DFT results

| formula | space group | case | functional | remark | ionization potential [eV] | measured |
|---|---|---|---|---|---|---|
| CdSbS2Br(010) surface | C2/m | 3.9 Å thick film | WC | - | 6.23 | - |
| WSSe | P-3m1 | nanosheet, 1-layer | HSE06@PBE | doubtful | 5.27 | - |
| Cd2Hg2ZnTe5(11-20) surface | R3m | 9.3 Å thick film | DFT-LDA | - | 5.34 | - |
| Ga2AlP2As(11-20) surface | P3m1 | 3.9 Å thick film | DFT (PBEsol) | - | 5.61 | - |
| HfTiO4(001) surface | P2/c | 7.7 Å thick film | HSE06 hybrid DFT | - | 7.09 | - |
| Ga2SeS | - | nanosheet | DFT (PBE) | doubtful | 5.97 | - |
| rhombohedral Al4C3 | R-3m | (11-20) surface, 6.6 Å film | B3LYP | - | 5.29 | - |
| SiSn(001) surface | Pmma | 12.1 Å layer with hydrogen surface passivation | DFT (PBEsol) | - | 4.37 | - |
| LiSi2N3(110) surface | Cmc2_1 | 13.8 Å thick film | DFT (PBE) | - | 5.54 | - |
| HgTe | - | (110) film, about 7 Å thick, with S for the outermost Te | DFT-LDA | - | 5.83 | - |
| wurtzite GaP | P63mc | (10-10) surface, 13.4 Å film | HSE06@PBE | - | 5.67 | GaP (F-43m): ionisation energy = 6.05 eV |
| W4MoS10 | Cm | sheet, 1 layer | vdW-DF2 | - | 6.12 | - |